Computed values

HSE predicts that Ir3Si (I4/mcm) has a N(E) within ~0.2 eV of E_F of 0.402 states/eV per atom. HSE predicts that scheelite-type LaAsO4 (under an applied pressure of 1.5 GPa) has a calculated band gap of 6.34 eV. GGA-PBEsol gives ordered Cs1.25K0.75S0.5Se0.5 (Cm) (-1.2% [100] uniaxial strain) an ε_s of 7.1. HSE predicts that TiRhNiCu (Pmmm) has a polycrystalline shear wave velocity of 3.247 km/s and a Debye characteristic temperature from elastic data of 464.0 K. GGA-PBEsol gives ScAl4P5 (I-4) (remark: doubtful) a hole effective mass (harmonic mean over directions) of 0.716 mₑ. SCAN gives HfW3Se7Te (P3m1) a calculated band gap of 0.00 eV. r²SCAN gives TiAu2Zn (I4/mmm) (fixed TiPd2Zn cell) a 300 K lattice-scattering resistivity in the basal plane of 24.38 μΩ·cm, a c-axis resistivity due to electron-phonon scattering at room temperature of 30.83 μΩ·cm, a dimensionless electron–phonon coupling λ_el-ph of 0.364 and an average distance an electron travels between collisions at room temperature of 5.567 nm. r2SCAN+SOC predicts that BaNi2P2 (I4/mmm) has an atomic volume of 18.4 Å3/atom. r²SCAN predicts that Sc2SbTe (P-6m2) (fixed Sc2SbSe cell) has a ⟨d_NN⟩ of 2.851 Å and a ⟨d⟩ from the Te site to its 6 NNs of 2.882 Å. GGA-PBEsol predicts that ordered Sc0.4In0.4Ga0.2N (C2/m) (remark: doubtful) has an electron effective mass of 0.19 mₑ. MACE-MPA-0 (machine-learned potential) predicts that MgHgTe2 (C2/m) has a G_H of 9.33 GPa, a Hill Young's modulus E_H of 24.91 GPa, an isotropic Poisson ratio (VRH) of 0.335, an aggregate compressional wave velocity V_P of 2.436 km/s, a polycrystalline shear wave velocity of 1.214 km/s and a Debye characteristic temperature from elastic data of 128.4 K. r²SCAN predicts that NbTa2Mo3 (Cmm2) has an atomic volume of 16.7 Å3/atom.